Simulation summary

We ran r2SCAN meta-GGA on a neutral Fe monovacancy in tetragonal iron indium sulfide (space group I-42m, #121) (supercell of 35 atoms) and found that its average nearest-neighbor outward relaxation at the defect site is -0.004 angstrom and its maximum host-atom displacement is 0.125 angstrom.
We ran r2SCAN+rVV10 on a neutral Mo monovacancy (next to 6 Se) in monoclinic TaMo3Se7Te (space group Cm, #8) (supercell of 24 atoms) and found that its average nearest-neighbor outward relaxation at the defect site is 0.060 angstrom and its maximum host-atom displacement is 0.228 angstrom.
When a neutral Al monovacancy in monoclinic Hf5AlSn2 intermetallic (space group C2/c, #15) (supercell of 32 atoms) is calculated with r2SCAN meta-GGA, the average nearest-neighbor outward relaxation at the defect site is -0.032 angstrom and the maximum host-atom displacement is 0.072 angstrom.
When a neutral Cu-on-In antisite in Pd2CuIn (space group I4/mmm) (32-atom cell) is calculated with r2SCAN meta-GGA, the average nearest-neighbor outward relaxation at the defect site is -0.061 angstrom and the maximum host-atom displacement is 0.072 angstrom.
We ran r2SCAN meta-GGA on a neutral Zn monovacancy (next to 3 S and 1 Se) in rhombohedral Be2Zn3S3Se2 (space group R3m, #160) (supercell of 70 atoms) and found that its average nearest-neighbor outward relaxation at the defect site is -0.128 angstrom and its maximum host-atom displacement is 0.189 angstrom.
When a neutral Nb monovacancy in rhombohedral ordered Ta0.5Nb0.5C (space group R3m, #160) (supercell of 28 atoms) is calculated with r2SCAN meta-GGA, the average nearest-neighbor outward relaxation at the defect site is 0.076 angstrom and the maximum host-atom displacement is 0.309 angstrom.
When a neutral Ag monovacancy in tetragonal Pd2AgCu5 intermetallic (space group I4/mmm, #139) (supercell of 32 atoms) is calculated with r2SCAN meta-GGA, the average nearest-neighbor outward relaxation at the defect site is -0.073 angstrom and the maximum host-atom displacement is 0.081 angstrom.
When a neutral Sc-on-Co antisite in tetragonal scandium rhodium cobalt boride (ScRh2CoB) (space group P4/mmm, #123) (supercell of 30 atoms) is calculated with DFT (PBEsol), the average nearest-neighbor outward relaxation at the defect site is 0.293 angstrom and the maximum host-atom displacement is 0.293 angstrom.
When a neutral P-on-In antisite (site 2 of 5) in monoclinic ordered InP0.4As0.6 (space group Cm, #8) (supercell of 30 atoms) is calculated with r2SCAN meta-GGA, the average nearest-neighbor outward relaxation at the defect site is -0.117 angstrom and the maximum host-atom displacement is 0.122 angstrom.
We ran r2SCAN meta-GGA on a neutral Al monovacancy in monoclinic gallium aluminum phosphide (Ga2AlP3) (space group Cc, #9) (supercell of 48 atoms) (remark: doubtful: the k-mesh, or the interpolation on it, may be too coarse) and found that its average nearest-neighbor outward relaxation at the defect site is -0.054 angstrom and its maximum host-atom displacement is 0.119 angstrom.
We ran r2SCAN meta-GGA on a neutral O monovacancy (next to 1 Ga and 1 W) in monoclinic copper gallium tungsten oxide (CuGaW2O8) (space group C2/c, #15) (supercell of 48 atoms) and found that its average nearest-neighbor outward relaxation at the defect site is 0.362 angstrom and its maximum host-atom displacement is 0.544 angstrom.
When a neutral Mg monovacancy in orthorhombic Mg2YAg intermetallic (space group Cmcm, #63) (supercell of 32 atoms) is calculated with r2SCAN meta-GGA, the average nearest-neighbor outward relaxation at the defect site is -0.017 angstrom and the maximum host-atom displacement is 0.073 angstrom.
When a neutral Ru-on-Ni antisite in RuIr6Ni (space group P4/mmm) (32-atom cell) is calculated with r2SCAN meta-GGA, the average nearest-neighbor outward relaxation at the defect site is -0.001 angstrom and the maximum host-atom displacement is 0.019 angstrom.
When a neutral Pb monovacancy (site 1 of 4) in monoclinic lead cadmium tin sulfide (Pb6CdSnS8) (space group P2/m, #10) (supercell of 32 atoms) is calculated with r2SCAN meta-GGA, the average nearest-neighbor outward relaxation at the defect site is 0.107 angstrom and the maximum host-atom displacement is 0.299 angstrom.
We ran r2SCAN meta-GGA on a neutral Fe-on-Nb antisite in cubic NbFeCo4 intermetallic (space group F-43m, #216) (supercell of 24 atoms) and found that its average nearest-neighbor outward relaxation at the defect site is -0.035 angstrom and its maximum host-atom displacement is 0.036 angstrom.
When a neutral Cu monovacancy (8-fold site) in tetragonal TiCu5In2 intermetallic (space group P4/mmm, #123) (supercell of 32 atoms) is calculated with r2SCAN meta-GGA, the average nearest-neighbor outward relaxation at the defect site is 0.038 angstrom and the maximum host-atom displacement is 0.123 angstrom.
When a neutral V-on-W antisite in VNbW2O10 (space group P4mm) (28-atom cell) is calculated with r2SCAN meta-GGA, the average nearest-neighbor outward relaxation at the defect site is -0.041 angstrom and the maximum host-atom displacement is 0.110 angstrom.
We ran r2SCAN meta-GGA on a neutral Te vacancy in Sc2BiTe (space group R-3m) (28-atom cell) and found that its average nearest-neighbor outward relaxation at the defect site is -0.008 angstrom and its maximum host-atom displacement is 0.024 angstrom.
We ran r2SCAN meta-GGA on a neutral Mg-on-Nb antisite (site 2 of 2) in MgZrNb2O8 (space group C2) (24-atom cell) and found that its average nearest-neighbor outward relaxation at the defect site is 0.171 angstrom and its maximum host-atom displacement is 0.276 angstrom.
We ran r2SCAN meta-GGA on a neutral La monovacancy in rhombohedral La2Rh3Al intermetallic (space group R-3m, #166) (supercell of 24 atoms) and found that its average nearest-neighbor outward relaxation at the defect site is -0.098 angstrom and its maximum host-atom displacement is 1.364 angstrom.
We ran r2SCAN meta-GGA on a neutral In-on-Au antisite (site 1 of 3) in tetragonal ordered CaAu2In0.5Al1.5 (space group P-4m2, #115) (supercell of 30 atoms) and found that its average nearest-neighbor outward relaxation at the defect site is 0.167 angstrom and its maximum host-atom displacement is 0.175 angstrom.
We ran r2SCAN meta-GGA on a neutral Au vacancy in Li2AuGe (space group F-43m) (32-atom cell) and found that its average nearest-neighbor outward relaxation at the defect site is -0.117 angstrom and its maximum host-atom displacement is 0.248 angstrom.
We ran r2SCAN meta-GGA on a neutral Y monovacancy in cubic MgYCu4 intermetallic (space group F-43m, #216) (supercell of 24 atoms) and found that its average nearest-neighbor outward relaxation at the defect site is -0.080 angstrom and its maximum host-atom displacement is 0.442 angstrom.
When a neutral Y vacancy in LaYAgZn (space group P4mm) (32-atom cell) is calculated with r2SCAN meta-GGA, the average nearest-neighbor outward relaxation at the defect site is -0.163 angstrom and the maximum host-atom displacement is 0.705 angstrom.